With HISS, we obtain for tetragonal La5Ag4Sn(101) surface in No. 123 (14.6-Å-thick slab) (remark: doubtful: it includes the strain energy of another functional's geometry) a surface energy σ of 0.93 J/m^2. With PET-OMat-S (machine-learned potential), we obtain for the (101) surface of Ca2Rh in I4/mcm (4.6 Å film) a surface energy σ of 0.59 J/m^2.